Formula & Symmetry & System & Functional & Result & expt. \\
\hline
NiCu & - & (001)-cut slab, t$_{film}$ ≈ 8 Å, surface ∥ parent {311}_cubic, outermost Cu → Ag & DFT-r2SCAN & magnetic moment 0.24 μB per atom & - \\
TaW$_{2}$Si$_{6}$ & C2/m, monoclinic & - & DFT-PBEsol & volume 13.7 Å³ per atom & - \\
MgAg2GeTe4 & C2 & - & MACE-MPA-0 (machine-learned potential) & volume 33.2 Å³ per atom & - \\
HfNbC$_{2}$ & R$\bar{3}$m, rhombohedral & neutral V$_{\mathrm{C}}$, supercell size: 28 atoms, reference: pure elements & MACE-MPA-0 (machine-learned potential) & formation energy 0.81 eV & - \\
4H-zinc selenide & - & - & DFT-PBEsol & formation energy -0.66 eV per atom & ZnSe (F-43m): formation enthalpy = -163 kJ/mol (298 K) \\
Hf$_{2}$TiSnS$_{8}$ & Cm, monoclinic & isolated sheet, thickness 1 layer & DFT (LDA) & ionization energy 6.37 eV & - \\
(010)-oriented ordered Hf$_{0.5}$Zr$_{0.5}$H$_{2}$ surface & C2/m, monoclinic & film thickness 5.3 Å & DFT-PBEsol & density of states within about 0.2 eV of the Fermi level 0.313 states/eV per atom & - \\
Hf$_{2}$ZrSn$_{3}$Se$_{12}$ & - & isolated sheet & DFT-PBEsol & density of states within about 0.4 eV of the Fermi level 0.223 states/eV per atom & - \\